DFT results

1. In₇As₅S₃ in R3m, temperature: 300, grain: 50: Boltzmann equation in r2SCAN average lattice thermal conductivity at 300 K from the Boltzmann transport equation with r2SCAN 8.84 W/(m·K), lowest principal lattice thermal conductivity at 300 K from the phonon Boltzmann equation with r2SCAN force constants 8.63 W/(m·K), ratio of largest to smallest principal lattice thermal conductivity at 300 K from the phonon Boltzmann equation at the r²SCAN level 1.08, r2SCAN Boltzmann-equation mean phonon linewidth relative to frequency at 300 K 1.26 %, coherence fraction κC/(κP + κC) at 300 K from r2SCAN BTE calculations 1.53 %, orientationally averaged lattice thermal conductivity κ_lat for 50 nm grains at 300 K from the Boltzmann transport equation with r2SCAN 2.44 W/(m·K)
2. Al₆IrCo in P6̄m2, (112̄0)-oriented surface, no spin: r2SCAN work function 4.62 eV
3. CdMgSb₄ in F222, temperature: 300: r2SCAN+rVV10 r2SCAN Boltzmann-transport lattice thermal conductivity κl along the best-conducting direction at 300 K 2.91 W/(m·K), κL (avg., isotopically pure, 300 K, r2SCAN-BTE) 2.39 W/(m·K), 4ph scattering rate Γ_4ph normalised by the total rate for heat-carrying modes at 300 K (BTE with r2SCAN force constants) 14.0 %, phonon MFP at 50% of cumulative κL at 300 K from the Boltzmann transport equation with r2SCAN 48.4 nm, BTE-calculated LTC along the a axis at 300 K using r2SCAN 1.68 W/(m·K), r2SCAN lattice thermal conductivity κL in the b direction at 300 K from the phonon Boltzmann equation 2.51 W/(m·K)
4. SrP3 in C2/m: HSE06 with spin-orbit coupling E_inv (HSE06, negative for inverted bands) 0.31 eV, HSE06 band gap including spin–orbit coupling 0.31 eV, HSE06 topological band gap 0.00 eV
5. Hg3V2O6 in C2/m: an optimally tuned hybrid (PBE-based) optimally tuned short-range exact-exchange fraction 37.2 %, WF spread Ω for the orbital used to tune the hybrid 3.57 Å²
6. SnHfSe₃ in Pnma, temperature: 300: derived from AMSET without the carriers' screening of phonons (r2SCAN's bands fitted to HSE06's, with spin-orbit coupling), and from the phonons' Boltzmann equation (r2SCAN+rVV10) peak n-type ZT at 600 K with the lattice thermal conductivity scaled from 300 K 0.6
7. Zn₃MgS₄ in P4̄3m, temperature: 300: Boltzmann equation in r2SCAN r2SCAN direction-averaged lattice thermal conductivity κL at 300 K 18.7 W/(m·K), lowest principal lattice thermal conductivity at 300 K from the phonon Boltzmann equation with r2SCAN force constants 18.67 W/(m·K), ratio of largest to smallest principal lattice thermal conductivity at 300 K from the phonon Boltzmann equation at the r²SCAN level 1.00, r2SCAN Boltzmann-equation mean phonon linewidth relative to frequency at 300 K 1.33 %, coherence fraction κC/(κP + κC) at 300 K from r2SCAN BTE calculations 1.20 %
8. TaCdSrN₃ in Cc: HSE06 net magnetization 0.00 μB per atom
9. Pt₂NiTi in P4/mmm: r2SCAN net magnetization 0.00 μB per atom
10. Sc₃O₄ in Fd3̄m: r2SCAN bulk modulus B0 171 GPa
11. CoCaGe in P4/nmm: r2SCAN E_f -0.43 eV per atom
12. Y6Zr3W3N16 in Pm: r2SCAN net magnetization 0.00 μB per atom
13. Co₈La₃ in Im3̄m: a learned potential, Reuss's bound at 300 K, on a structure that the potential relaxed and DFT didn't Reuss bulk modulus at 300 K from a machine-learning interatomic potential 84.4 GPa
14. Ta₃B₂ in P4/mbm, start: r²SCAN: G0W0@r2SCAN hot-electron lifetime at 2 eV (G0W0) 16.7 fs, electron IMFP at 2 eV (G0W0) 10.0 nm, G0W0 quasiparticle lifetime of holes 2 eV below the Fermi level 9.3 fs, inelastic mean free path (IMFP) of 2 eV holes from G₀W₀ 2.8 nm, electron IMFP at 5 eV (G0W0) 1.1 nm
15. Ga₈Cu₂Ca in I4/mmm, (103)-oriented surface: r2SCAN E_surf 0.91 J/m^2
16. Sn₃Lu in Cmcm: r2SCAN shear modulus G 36 GPa, elastic modulus 92 GPa